crystal; symmetry; theory; interband contribution to ε_2 at 0.5 eV; interband contribution to ε_2 at 0.75 eV; interband contribution to ε_2 at 1 eV; interband contribution to ε_2 at 1.25 eV; interband contribution to ε_2 at 1.5 eV; interband contribution to ε_2 at 2 eV
TaIrZn; P-62m, #189; DFT-r2SCAN; 55; 24; 16; 15; 19; 24